DFT (r2SCAN) gives Ge-doped AlSb (F-43m, 5.4×10²⁰ cm⁻³, 3.12% of Sb sites substituted) (periodic impurity array (q = 0), undoped r2SCAN+rVV10 latt. params., w/o SOC) (remark: not checked against measurements) an E_VBM − E_F (pristine host, rigid bands, equal hole concentration) of 0.174 eV and a density of states at E_F with the host bands unperturbed and E_F shifted to give the same hole concentration of 4.7e+21 per eV per cm³.